compound, case, method, remark, force pulling the departing fragment back (at 14.8 fs) [eV/Å], force pulling the departing fragment back (at 31.3 fs) [eV/Å], force pulling the departing fragment back (at 50.8 fs) [eV/Å], force pulling the departing fragment back (at 73.3 fs) [eV/Å], force pulling the departing fragment back (at 103.3 fs) [eV/Å], force pulling the departing fragment back (at 145.3 fs) [eV/Å]
"hydroxylated monoclinic HfO2(001), with 7.6 bridging OH per nm²", "recoil ejection of Hf from the surface, kick along the outward normal to the Hf atom, which has 6 Hf-O bonds to the surface and lies 1.70 Å below the highest atom, 1.06 nm² cell at 0 K, one trajectory after a recoil of 12.63 eV, the departing fragment being the kicked atoms with any ligands that hung on them, less any that have broken away", r2SCAN molecular dynamics, "may be off, as the trajectory didn't conserve energy well", 6.72, 4.69, 3.72, 3.92, 1.27, -0.71